Simulation summary

According to HSE06, Ni3Pd3AgBi (#38) (remark: doubtful) has a formation energy referenced to the P4/mmm phases of Pd6AgBi and Ni6AgBi of -124.2 meV/atom.